Simulation summary

| crystal | case | method | remark | result |
|---|---|---|---|---|
| Ru substituting for Al at the Σ5 (310)[001] symmetric tilt grain boundary in θ-CuAl2 | substitutional at an Al site 1.5 Å from the GB plane, one solute per 0.91 nm² | r2SCAN | not checked against measurements | segregation energy relative to a substitutional site in bulk CuAl2 (negative = favorable segregation) -0.33 eV |
| Si substituting for Cu at the metastable form of the coincidence interface of Al-terminated θ-CuAl2(001) with Ta-terminated WC-type TaN(0001) | solute on an Cu site, 2.8 Å from the interface, 1.08 nm²/solute, 3:15 matched surface cells, rotated 15°, TaN strained by 0.1%/-3.7% | r2SCAN | not checked against measurements; an idealized interface, with no sites tried inside the TaN; the clean interface may be only metastable | segregation energy relative to a substitutional site in bulk CuAl2 (negative = favorable segregation) 0.06 eV |
| Cl substituting for Cu at the coincidence interface of Al-terminated θ-CuAl2(001) with O-terminated α-quartz SiO2(0001) | A = 1.08 nm² per solute, coincidence lattice of 3:5 surface meshes, azimuthal rotation 15°, SiO2 strained by 3.5% and -0.4% | RPBE | not checked against measurements; an idealized interface, with no sites tried inside the SiO2; the partner has distorted; a lower structure may exist; the solute relaxes over 1 Å off that site | E_seg,min (from a substitutional site in bulk CuAl2, negative if bound) -2.95 eV |
| Cl substituting for Cu at the coincidence interface of Al-terminated θ-CuAl2(001) with two sheets of graphene | one solute atom per 1.08 nm², matched at 3:20 surface cells, rotated by 15°, graphene strained by 3.5% and -0.4% | RPBE+D4 | not checked against measurements; an idealized interface, with no sites tried inside the graphene; the solute relaxes over 1 Å off that site | E_seg,min (from a substitutional site in bulk CuAl2, negative if bound) -2.81 eV |